Computed values

Within DFT-r2SCAN, Tl2ZrTa2WO11 (P-1) is found to have a density of 9.27 g/cm³, an energy above competing phases of 37 meV/atom and a cohesive energy of 6.48 eV/atom.
a (11-20)-oriented SrMgMo3O8 surface (#186) was studied in r²SCAN+U, where its surface energy equals 1.03 J/m².
MgHf3N (#221) was studied in r²SCAN, with independent particles, where its film's extinction coefficient k at 365 nm equals 2.74 and its film's refractive index n at 365 nm equals 2.37.
YRh4B4 (P42/n) was studied in DFT-r2SCAN, where its product of λ and the phonons' mean square energy in r2SCAN, with any correction for spin-orbit coupling equals 356 meV² and its logarithmic mean energy of the phonons that couple in r2SCAN, with any correction for spin-orbit coupling equals 21.0 meV.
Within DFT-r2SCAN, a (103)-oriented RuOsIr4Zn2Ga4Ge4 surface (#34) (remark: may be polar) is found to have a surface energy of 1.53 J/m².
LiCu2TaS4 (P-42m) (temperature: 300) was studied in Boltzmann equation in PET-MAD, on a structure that the potential relaxed and DFT didn't, where its mean lattice thermal conductivity at 300 K by the Boltzmann equation in a learned potential equals 5.00 W/(m K), its lattice thermal conductivity in its best direction at 300 K by the Boltzmann equation in a learned potential equals 6.54 W/(m K), its lattice thermal conductivity in its worst direction at 300 K by the Boltzmann equation in a learned potential equals 1.91 W/(m K), its ratio of the best direction's lattice thermal conductivity to the worst's at 300 K by the Boltzmann equation in a learned potential equals 3.42, its mean lattice thermal conductivity with one isotope of each element at 300 K by the Boltzmann equation in a learned potential equals 5.02 W/(m K) and its mean width of the phonons, as a share of their frequency, at 300 K by the Boltzmann equation in a learned potential equals 3.68 %.
Within r²SCAN+U, LuCuO3 (#40) is found to have a formation energy of -2.27 eV per atom.
Within DFT-r2SCAN, rutile-type CuF2 (#136) is found to have a bulk modulus of 61 GPa.